DFT results

Zn4SeS3 (P-43m), Pd on Zn's site, an ordered alloy
functional: HSE06 hybrid DFT
distance from the Pd atom to its nearest neighbour, S (charge +1): 2.36 Å
displacement of the Pd atom from the lattice site (charge +1): 0.04 Å
distance from the Pd atom to its nearest neighbour, S (charge 0): 2.37 Å
displacement of the Pd atom from the lattice site (charge 0): 0.24 Å
distance from the Pd atom to its nearest neighbour, S (charge -1): 2.34 Å
displacement of the Pd atom from the lattice site (charge -1): 0.41 Å

galena (PbS) (Fm-3m), Pd dopant on a Pb site
functional: r²SCAN+rVV10
distance from the Pd atom to its nearest neighbour, S (charge 0): 2.44 Å
displacement of the Pd atom from the lattice site (charge 0): 0.00 Å
distance from the Pd atom to its nearest neighbour, S (charge -2): 2.42 Å
displacement of the Pd atom from the lattice site (charge -2): 1.46 Å

stibnite Sb2S3, Pd dopant on a Sb site, Wyckoff 4c, CN = 5 (S), d_avg = 2.70 Å
functional: HSE06 hybrid DFT
distance from the Pd atom to its nearest neighbour, S (charge -3): 2.29 Å
displacement of the Pd atom from the lattice site (charge -3): 1.48 Å